Computed values

[a model fitted to full electron-phonon transport (PBEsol, on bands fitted to HSE06's, with spin-orbit coupling)] ZnIn2SnO6 (space group R3): p-type PF_max (averaged over directions, model fitted to full electron-phonon matrix elements) = 9.6 μW/(cm K²)
[a model fitted to full electron-phonon transport (PBEsol, on bands fitted to HSE06's, with spin-orbit coupling)] Cd₂SiS₄ (space group #82), carriers: both: p-type PF_max (averaged over directions, model fitted to full electron-phonon matrix elements) = 6.0 μW/(cm K²)
[a model fitted to full electron-phonon transport (PBEsol, on bands fitted to HSE06's, with spin-orbit coupling)] Cs2BaBr4 (space group I-42d): p-type PF_max (averaged over directions, model fitted to full electron-phonon matrix elements) = 0.8 μW/(cm K²)
[a model fitted to full electron-phonon transport (PBEsol, on bands fitted to HSE06's, with spin-orbit coupling)] CuPN2 (space group I-42d) (remark: not converged): p-type PF_max (averaged over directions, model fitted to full electron-phonon matrix elements) = 22 μW/(cm K²)